{"formula": "TiCoAl₂", "sg": "#160", "xc": "MACE-MPA-0 (machine-learned potential)", "elastic constant C44 [GPa]": 35.35, "Poisson's ratio (Hill average)": 0.420, "longitudinal speed of sound in a polycrystal [km/s]": 5.396, "transverse speed of sound in a polycrystal [km/s]": 2.002, "elastic Debye temperature [K]": 277.7}
{"formula": "Mn₂Pt₃Ni₅", "sg": "#123", "xc": "SevenNet-0 (machine-learned potential)", "elastic constant C44 [GPa]": 101.4, "Poisson's ratio (Hill average)": 0.351}
{"formula": "Na₂CdSiSe₄", "sg": "#121", "xc": "PET-MAD-S 1.6 (machine-learned potential)", "elastic constant C44 [GPa]": 11.50, "Poisson's ratio (Hill average)": 0.293, "longitudinal speed of sound in a polycrystal [km/s]": 3.352, "transverse speed of sound in a polycrystal [km/s]": 1.813, "elastic Debye temperature [K]": 209.5}
{"formula": "Ta₅W₂CN₆", "sg": "#156", "xc": "MACE-MPA-0 (machine-learned potential)", "elastic constant C44 [GPa]": 89.74, "Poisson's ratio (Hill average)": 0.338}
{"formula": "Zr₅Cu₂Al", "sg": "#139", "xc": "PET-MAD-S 1.6 (machine-learned potential)", "elastic constant C44 [GPa]": 56.88, "Poisson's ratio (Hill average)": 0.348, "longitudinal speed of sound in a polycrystal [km/s]": 4.773, "transverse speed of sound in a polycrystal [km/s]": 2.304, "elastic Debye temperature [K]": 289.0}
{"formula": "MnCoSi2", "sg": "C2/m", "xc": "MACE-MPA-0 (machine-learned potential)", "elastic constant C44 [GPa]": 121.7, "Poisson's ratio (Hill average)": 0.337, "longitudinal speed of sound in a polycrystal [km/s]": 7.501, "transverse speed of sound in a polycrystal [km/s]": 3.719, "elastic Debye temperature [K]": 569.2}
{"formula": "Ga₂Al₃PAs₄", "sg": "#160", "xc": "PET-MAD-S 1.6 (machine-learned potential)", "elastic constant C44 [GPa]": 36.44, "Poisson's ratio (Hill average)": 0.249, "Vickers hardness (empirical estimate) [GPa]": 6.250, "longitudinal speed of sound in a polycrystal [km/s]": 5.500, "transverse speed of sound in a polycrystal [km/s]": 3.181, "elastic Debye temperature [K]": 373.1}
{"formula": "Cs₂HfBr₄ClI", "sg": "#107", "xc": "PET-OMat-S+D3(BJ) (machine-learned potential)", "elastic constant C44 [GPa]": 7.90, "highest zone-centre vibration of the computed cell [cm⁻¹]": 284.6, "energy of mixing from Cs2HfBr5I and Cs2HfCl5I in the I4mm structure [meV/atom]": 2.143, "Poisson's ratio (Hill average)": 0.280, "longitudinal speed of sound in a polycrystal [km/s]": 2.041, "transverse speed of sound in a polycrystal [km/s]": 1.129}
{"formula": "Nb₃W₂Mo", "sg": "#99", "xc": "PET-OMAD-S (machine-learned potential)", "elastic constant C44 [GPa]": 60.18, "Poisson's ratio (Hill average)": 0.349, "longitudinal speed of sound in a polycrystal [km/s]": 4.909, "transverse speed of sound in a polycrystal [km/s]": 2.363, "elastic Debye temperature [K]": 310.8}
{"formula": "Hf₂SiGeO₈", "sg": "#119", "xc": "SevenNet-0 (machine-learned potential)", "elastic constant C44 [GPa]": 79.78, "Poisson's ratio (Hill average)": 0.310, "longitudinal speed of sound in a polycrystal [km/s]": 6.769, "transverse speed of sound in a polycrystal [km/s]": 3.551, "elastic Debye temperature [K]": 525.0}
{"formula": "HfZr₅O₆", "sg": "#189", "xc": "PBEsol", "elastic constant C44 [GPa]": 141.4, "highest zone-centre vibration of the computed cell [cm⁻¹]": 532.1, "energy of mixing from ZrO and HfO in the P-62m structure [meV/atom]": -6.323, "Poisson's ratio (Hill average)": 0.254, "longitudinal speed of sound in a polycrystal [km/s]": 6.913, "transverse speed of sound in a polycrystal [km/s]": 3.971}
{"formula": "In₂Ga₄As₃Sb₃", "sg": "#157", "xc": "PBEsol", "elastic constant C44 [GPa]": 23.93, "Poisson's ratio (Hill average)": 0.272, "Vickers hardness (empirical estimate) [GPa]": 4.476, "longitudinal speed of sound in a polycrystal [km/s]": 4.127, "transverse speed of sound in a polycrystal [km/s]": 2.309, "elastic Debye temperature [K]": 254.0}
{"formula": "MgPb4S2Se3", "sg": "R3m", "xc": "PET-OMat-S (machine-learned potential)", "elastic constant C44 [GPa]": 34.01, "Poisson's ratio (Hill average)": 0.295, "longitudinal speed of sound in a polycrystal [km/s]": 3.316, "transverse speed of sound in a polycrystal [km/s]": 1.789, "elastic Debye temperature [K]": 198.4}
{"formula": "Al₂AsSb", "sg": "#122", "xc": "MACE-MPA-0 (machine-learned potential)", "elastic constant C44 [GPa]": 39.64, "Poisson's ratio (Hill average)": 0.295, "Vickers hardness (empirical estimate) [GPa]": 4.404}
{"formula": "Cu₂SnCl₆", "sg": "#146", "xc": "SevenNet-l3i5+D3(BJ) (machine-learned potential)", "elastic constant C44 [GPa]": 4.93, "Poisson's ratio (Hill average)": 0.322}
{"formula": "Sr₂Cu₃Ga₄Ge", "sg": "#115", "xc": "SevenNet-0 (machine-learned potential)", "elastic constant C44 [GPa]": 8.18, "Poisson's ratio (Hill average)": 0.412}
{"formula": "BaCo₂F₆", "sg": "#162", "xc": "PET-OMat-S (machine-learned potential)", "elastic constant C44 [GPa]": 29.60, "Poisson's ratio (Hill average)": 0.352, "longitudinal speed of sound in a polycrystal [km/s]": 4.551, "transverse speed of sound in a polycrystal [km/s]": 2.177, "elastic Debye temperature [K]": 288.1}
{"formula": "Ca4GeTe4S", "sg": "I4", "xc": "PET-OMAD-S (machine-learned potential)", "elastic constant C44 [GPa]": 15.14, "highest zone-centre vibration of the computed cell [cm⁻¹]": 239.3, "energy of mixing from Ca4GeS5 and Ca4GeTe5 in the I4 structure [meV/atom]": 22.64, "Poisson's ratio (Hill average)": 0.248, "longitudinal speed of sound in a polycrystal [km/s]": 4.070, "transverse speed of sound in a polycrystal [km/s]": 2.357}
{"formula": "Sc₃Ru₂Ga", "sg": "#123", "xc": "PET-MAD-S 1.6 (machine-learned potential)", "elastic constant C44 [GPa]": 49.20, "Poisson's ratio (Hill average)": 0.274, "longitudinal speed of sound in a polycrystal [km/s]": 5.414, "transverse speed of sound in a polycrystal [km/s]": 3.021, "elastic Debye temperature [K]": 389.0}
{"formula": "SrTiO3", "sg": "R3m", "xc": "r2SCAN", "elastic constant C44 [GPa]": 54.11, "Poisson's ratio (Hill average)": 0.289, "longitudinal speed of sound in a polycrystal [km/s]": 7.061, "transverse speed of sound in a polycrystal [km/s]": 3.847, "elastic Debye temperature [K]": 558.5, "observed": "SrTiO3 (Pm-3m): Poisson's ratio = 0.232 (bulk), Debye temperature = 433 K (oxygen-deficient, n-type); SrTiO3 (perovskite, Pm-3m): longitudinal speed of sound = 8.03 km/s (isotropic aggregate value), transverse speed of sound = 4.77 km/s (isotropic aggregate value)"}
{"formula": "scheelite-type barium tungsten oxide", "sg": "#88", "xc": "WC", "elastic constant C44 [GPa]": 27.98, "Poisson's ratio (Hill average)": 0.326, "longitudinal speed of sound in a polycrystal [km/s]": 3.898, "transverse speed of sound in a polycrystal [km/s]": 1.979, "elastic Debye temperature [K]": 259.1}
{"formula": "VNi₈", "sg": "#139", "xc": "MEAM (force field)", "elastic constant C44 [GPa]": 119.9, "Poisson's ratio (Hill average)": 0.279, "longitudinal speed of sound in a polycrystal [km/s]": 6.176, "transverse speed of sound in a polycrystal [km/s]": 3.419, "elastic Debye temperature [K]": 503.6}
{"formula": "YTaO4", "sg": "I41/amd", "xc": "MACE-MPA-0 (machine-learned potential)", "elastic constant C44 [GPa]": 15.18, "highest zone-centre vibration of the computed cell [cm⁻¹]": 893.1, "Poisson's ratio (Hill average)": 0.384, "longitudinal speed of sound in a polycrystal [km/s]": 5.347, "transverse speed of sound in a polycrystal [km/s]": 2.318, "elastic Debye temperature [K]": 314.8}
{"formula": "HgZn₂SSe₂", "sg": "#119", "xc": "Stillinger-Weber (force field)", "elastic constant C44 [GPa]": 35.02, "Poisson's ratio (Hill average)": 0.326, "longitudinal speed of sound in a polycrystal [km/s]": 4.138, "transverse speed of sound in a polycrystal [km/s]": 2.104, "elastic Debye temperature [K]": 245.0}